Simulation summary

* PtCs₄P₂S₈ in P1̄: r2SCAN+rVV10 shear modulus 8.4 GPa, Young's modulus 21.4 GPa, Poisson ratio 0.27, density 3.85 g/cm³, hydrostatic bulk modulus 14.7 GPa, universal anisotropy index 1.2